DFT results

## epitaxial Zr strained to the in-plane lattice of Mo(100)
r2SCAN+rVV10 results
biaxial misfit strain (positive if stretched) (against fcc (100) at the same volume per atom): -1.9 %

## epitaxial Ta strained to the in-plane lattice of Fe(100)
r2SCAN+rVV10 results
biaxial misfit strain (positive if stretched) (against its own bcc (100)): -13.3 %
biaxial misfit strain (positive if stretched) (against fcc (100) at the same volume per atom): -2.7 %

## pseudomorphic Cu on graphene
r2SCAN+rVV10 results
biaxial misfit strain (positive if stretched) (against its own fcc (111)): -2.5 %

## epitaxial Fe strained to the in-plane lattice of Pt(110)
r2SCAN+rVV10 results
biaxial misfit strain (positive if stretched) (against fcc (110) at the same volume per atom): 9.1 %

## epitaxial Cu strained to the in-plane lattice of Ir(100)
r2SCAN+rVV10 results
biaxial misfit strain (positive if stretched) (against its own fcc (100)): 7.7 %
biaxial misfit strain (positive if stretched) (against bcc (100) at the same volume per atom): -4.1 %

## epitaxial Co strained to the in-plane lattice of Ag(110)
r2SCAN+rVV10 results
biaxial misfit strain (positive if stretched) (against fcc (110) at the same volume per atom): 17.2 %

## epitaxial Cu strained to the in-plane lattice of Pt(100)
r2SCAN+rVV10 results
biaxial misfit strain (positive if stretched) (against its own fcc (100)): 10.2 %
biaxial misfit strain (positive if stretched) (against bcc (100) at the same volume per atom): -1.8 %

## epitaxial Au strained to the in-plane lattice of Pd(111)
r2SCAN+rVV10 results
biaxial misfit strain (positive if stretched) (against its own fcc (111)): -5.1 %